When an O atom (bonded to 3 In; 3.92 Å from the defect) at interstitial H (charge -1; as a hydroxyl; nearest metals In at 2.6 Å, In at 2.6 Å, In at 2.8 Å, In at 2.9 Å and In at 3.0 Å) in am-In₂O₃ is calculated with LAK on r²SCAN geometries (remark: such values missed their lab check; a learned potential made the glass; it may ionize in a larger cell; metals trap two of the electrons, and in HSE06 such forms are almost never as stable as charge +1; includes a lasting rearrangement of the glass), the quadrupole coupling C_Q of ¹⁷O is 4.00 MHz.

We ran optB86b-vdW on r²SCAN geometries on C-site Co in tungsten carbide WC (P6̄m2, #187) (rich limits set by the pure elements or spontaneous vacancies, ignoring other compounds) (remark: not checked against measurements) and found that its solution energy (W-rich, Co from bulk Co) is 5.13 eV and its solution energy (C-rich, Co from bulk Co) is 5.62 eV.

We ran HISS on F on O's site in amorphous In-Ga-Zn oxide (In:Ga:Zn = 2:1:2) (remark: a learned potential made the glass; not checked against measurements) and found that its standard deviation over sites of the reaction energy of filling the O vacancy (from ½F2, charge +2 when empty and +1 when filled, Fermi level at the conduction band minimum) is 0.62 eV.

When Hf-site Ti in hafnium zirconium oxide HfZrO₄ (Pc, #7) (polar orthorhombic phase, Hf and Zr in alternate (001) planes, charge +1, spin 1/2, about C1 symmetry, nucleus: O with 2 Hf at 2.06 to 2.12 Å and 1 Zr at 2.18 Å, 2.72 Å from the atom with the most spin) is calculated with r²SCAN on HSE06 geometries (remark: a lower, rearranged state exists), the quadrupole coupling eQVzz/h of ¹⁷O is 0.77 MHz and the net spin on the atom (in its Voronoi cell) is 0.051 electrons.

We ran HSE06 on r²SCAN+rVV10 geometries on the 180° domain wall on the (213̄0) plane in wurtzite Al₀.₈₇₀Sc₀.₁₃₀N (an IDB* with a kink every 2½ cells, whose step moves those kinks, one random arrangement of 216 sites) (remark: not checked against measurements) and found that its wall energy is 239 mJ/m².

We ran PBEsol on the Σ83 (735)[11-2] symmetric tilt grain boundary in CsCl-type IrAl (remark: not checked against measurements) and found that its grain boundary energy is 1.489 J/m².

When a Mo atom (bonded to H and 5 Cl, and to Ti of the surface) of intact adsorbed MoCl5 on fully oxygen-covered TiN(111), with the O adatoms extending the N sublattice and a third of them carrying H (coverage 1.08 per nm²) is calculated with RPBE ΔSCF on r²SCAN+rVV10 geometries (remark: its lab check passed, but had no case like this; an idealized termination; may be in another magnetic state; its calibration, in a metal, may not carry over; a bond of the surface opens; less sure for a transition metal in a compound), the core-level Mo 3d5/2 binding energy (from the Fermi level, calibrated to one measured line) is 228.03 eV.

When hfac ligand decomposition on Cu(111) (hfac* → CF₃C(O)CC(CF₃)O* + H*) (hfac: hexafluoroacetylacetonate) is calculated with harmonic transition-state theory on optB88-vdW//rev-vdW-DF2 (remark: the same calculation in rev-vdW-DF2 missed its lab check on barriers), the log10 of the forward rate constant in s⁻¹ (200 °C) is 0.6, the log10 of the forward rate constant in s⁻¹ (300 °C) is 2.6, the log10 of the forward rate constant in s⁻¹ (400 °C) is 4.1 and the log10 of the backward rate constant in s⁻¹ (300 °C, per site at unit coverages) is 6.5.

We ran RPBE ΔSCF on r²SCAN+rVV10 geometries on a Ta atom (bonded to 5 Cl, and to Co and 3 Si of the surface) of intact adsorbed TaCl5 on Si-terminated bare CoSi₂(111) surface (outermost trilayer Si-Co-Si) (coverage 0.91 per nm²) (remark: not checked against measurements; at best metastable, as a reacted form is lower; less sure for a transition metal in a compound) and found that its core-level Ta 4f7/2 binding-energy shift (relative to Ta bonded to 5 Cl in gaseous TaCl5, after adding the adsorbate-free surface's work function) is -3.75 eV.

When the intermediate in the aqueous cleavage of the Si-H bond of SiH-H on an edge of a ten-atom cage cut from silicon and capped with H, as on a (100) face (a cluster model of silicon) by HF (3 further explicit waters, etchant at 1 mol/L, associative path; at this point: adduct) is calculated with B3LYP-D4/C-PCM, the Si-H distance (bond to the leaving group) is 1.491 Å, the Si-F distance (new bond) is 1.871 Å and the angle between the new bond and the bond to the leaving group is 87 degrees.

We ran r²SCAN+rVV10 on coherently strained Pd on Pt(110) (3 monolayers) (remark: the slab's magnetism may be an artefact) and found that its work function is 4.81 eV, its shortest distance from the first layer to substrate Pt is 2.75 Å, its Bader charge per atom of the first layer is 0.10 e, its magnitude of the top layer's Hirshfeld spin moment per atom is 0.41 μB and its top layer's d-band centre relative to the Fermi level is -1.78 eV.

We ran RPBE//r²SCAN+rVV10 on the reaction Ni* + 2 F* + 2 SiCl4(g) → Ni vacancy + NiCl2(g) + 2 SiFCl3(g) at a top Ni atom (originally bonded to 5 F) on NiF2(110) (1.20 nm² cell) (remark: r2SCAN+rVV10 missed its lab check on which materials etch) and found that its overall reaction energy per atom removed is 0.67 eV.

We ran detailed balance with unit sticking on rev-vdW-DF2 on adsorbed Al(CH₃)Br₂ on Al/Sc-terminated Al₃Sc(111) (remark: this method missed its lab check on binding energies; some starts fell apart, so it may be short-lived) and found that its log10 of the desorption rate constant in s⁻¹ (200 °C) is -2.8, its log10 of the desorption rate constant in s⁻¹ (300 °C) is 0.6 and its log10 of the desorption rate constant in s⁻¹ (400 °C) is 2.9.

We ran HSE06 on a N monovacancy in aluminum nitride AlN (in its lowest form at each charge) (remark: the spin is unsure; not checked against measurements) and found that its relaxation volume (charge -1, Fermi level at the valence band top) is 1.4 Å³, its relaxation volume (charge -1, Fermi level at the conduction band bottom) is -5.6 Å³, its slope of the formation energy with tensile biaxial strain in the (001) plane (charge -1, Fermi level at the valence band top) is -86 meV/%, its slope of the formation energy with tensile strain under uniaxial stress along [100] (charge -1, Fermi level at the valence band top, minimum over orientations) is -59 meV/% and its slope of the formation energy with tensile strain under uniaxial stress along [100] (charge -1, Fermi level at the valence band top, maximum over orientations) is 27 meV/%.

We ran ωB97M-V//ωB97X-D3(BJ) on gas-phase cleavage of the parent ion ScCl₂I⁺ into the fragment ion ScClI⁺ and atomic Cl (remark: not checked against measurements) and found that its dissociation energy at 0 K is 2.53 eV.

We ran r²SCAN+rVV10//rev-vdW-DF2 on the (0 0 1) facet of rhodium silicide Rh₂Si (Pnma, #62) (outer planes as cut: Rh/Rh/Si/Rh at depths of 0.0/0.8/1.5/1.7 Å, axes: 5.5 × 3.9 × 7.4 Å) (remark: not checked against measurements) and found that its work function is 4.7 eV.